DFT results

compound; case; method; remark; result
HCHO* → HCO* + H* on Ir(111) precovered with 1.9 hfac nm⁻²; 1.61 nm² cell, hfac: hexafluoroacetylacetonate; rev-vdW-DF2; "this method missed its lab check on clean surfaces' barriers; any barrier to entering the layer is left out; the saddle is mainly another motion than the bond's breaking"; transition-state level on the energy profile, with the gas-phase reactant as zero -0.77 eV
the reaction Ru(C6H6)(chd)* → Ru(C6H6)* + chd* on Ru(10-15) precovered with 11.8 H per nm²; 1.69 nm² cell, chd: 1,3-cyclohexadiene; RPBE//rev-vdW-DF2; DFT didn't follow the whole path; "transition-state level on the energy profile, with the gas-phase reactant as zero 0.84 eV; difference in gas-referenced transition-state energy between the covered and clean surfaces (covered − clean) 1.48 eV"
CH3CH2OH* → CH3CH2O* + H* on Rh(111) precovered with 1.3 hfac nm⁻²; 1.57 nm² cell, hfac: hexafluoroacetylacetonate; optB88-vdW//rev-vdW-DF2; "the same calculation in rev-vdW-DF2 missed its lab check on clean surfaces' barriers; any barrier to entering the layer is left out"; transition-state level on the energy profile, with the gas-phase reactant as zero -0.15 eV
loss of one Cl atom from adsorbed MoOCl4 to the Mo(321) surface, leaving MoOCl3* and Cl*, at a silicon precoverage of 5.4 atoms per nm²; 1.11 nm² cell; r2SCAN+rVV10//rev-vdW-DF2; "the same calculation in rev-vdW-DF2 missed its lab check on clean surfaces' barriers; further bonds break past the saddle"; "transition-state level on the energy profile, with the gas-phase reactant as zero -4.64 eV; difference in gas-referenced transition-state energy between the covered and clean surfaces (covered − clean) 2.89 eV"